Simulation summary

compound  system  functional  remark  Hf 4f7/2 relative binding energy (substrate line set to zero) [eV]
hydroxylated monoclinic HfO2(-111), with 2.3 terminal OH and 2.3 bridging OH per nm²  surface Hf atom (bonded to 6 O, and to F of the adsorbate; 1.9 Å below the adsorbate-free surface's top heavy atom) beside intact adsorbed HF, coverage 0.76 per nm²  HSE06 ΔSCF on r2SCAN+rVV10 geometries  its lab check passed, but had no case like this; at best metastable, as a reacted form is lower; less sure for a transition metal in a compound  0.32